Calculated properties

| crystal | symmetry | system | method | remark | result |
|---|---|---|---|---|---|
| SrCa2Cd3Se6 | C2 | - | MS-B86bl | doubtful: the cell and its end members may not have kept one structure | formation energy referenced to the C2/m phases of SrCa5Se6 and SrCd5Se6 21.26 meV/atom |
| Y4FeRuNi2 | #139 | -1.5% equibiaxial strain in (110) | PET-OMat-S (machine-learned potential) | without LO-TO splitting | top zone-centre optical mode 209 1/cm |
| Ta2WIr | Fm-3m | - | SevenNet-l3i5 (machine-learned potential) | - | formation enthalpy -0.34 eV/atom |
| Cs2Ca2AsBi | #99 | - | DFT (PBEsol) | - | frequency of the lowest Γ-point optical mode (negative values denote imaginary frequencies) 35.65 1/cm |
| TaNTe | #166 | - | optPBE-vdW | - | formation enthalpy -0.79 eV/atom |
| PdPt3 | #139 | using the PdCu3 cell parameters | MACE-MPA-0 (machine-learned potential) | - | frequency of the lowest Γ-point optical mode (negative values denote imaginary frequencies) 156.1 1/cm |
| Be2Mg2SeTe3 | P-4m2 | - | HSE06 hybrid DFT | doubtful | mh* (harmonic average over directions) 0.412 m_0 |
| Ti3TaIn2 | #123 | at a pressure of 2.5 GPa | r2SCAN meta-GGA | without LO-TO splitting | top zone-centre optical mode 257 1/cm |